compound, system, functional, remark, mixing enthalpy ΔH_mix with respect to CrCl3 and CrBr3 in the same 2D structure [meV/atom]
CrBr2Cl, isolated sheet, PBE, doubtful: it includes the strain energy of another functional's geometry, 2.419
Cr2Br5Cl, isolated sheet, PBEsol, doubtful: the cell and its end members may not have kept one structure, 1.799